Task: estimate the r2SCAN meta-GGA result for CuGaOS [P21/c].
Answer: mass per unit volume 4.49 g/cm^3, energy above the lowest-energy combination of other phases 90 meV/atom and cohesive energy per atom 4.20 eV/atom

Q: What does HSE06 hybrid DFT give for MgCd7O8 [No. 8]?
A: The cell volume per atom is 15.7 Å3/atom.

Q: What does an optimally tuned hybrid (PBE-based) give for ScAlTe3 [No. 36]?
A: The tuned short-range exact-exchange admixture is 33.7 % and the second central moment of the Wannier function used in the tuning procedure is 3.08 Å².

Task: estimate the r2SCAN+rVV10 result for the (001) surface plane of Ca2AlNbO6 [No. 14] (remark: from the mean of two faces 1.8 eV apart; about 2.0 eV more on a face of like energy).
Answer: electron affinity (semilocal DFT) 1.75 eV and semilocal IP 5.79 eV

Task: estimate the r2SCAN meta-GGA result for Ba2IrO4 [I4/mmm].
Answer: mass per unit volume 8.19 g/cm^3, energy above the lowest-energy combination of other phases 14 meV/atom, cohesive energy per atom 5.35 eV/atom and density of states at the Fermi level 0.38 per eV per atom

Q: What does r2SCAN meta-GGA give for the (110) surface of monoclinic RbTaO3 [C2/m]?
A: The surface formation energy is 0.54 J/m^2.

Q: What does r2SCAN meta-GGA give for La28Pd11Ge [No. 8]?
A: The site magnetic moment (max.) is 0.21 μB, the saturation magnetization is 0.00 T and the absolute DOS spin polarization at EF is 1 %.

Q: What does r2SCAN meta-GGA give for the (11-20) surface plane of Zr6FeTe2 [No. 189]?
A: The surface formation energy is 1.31 J/m^2.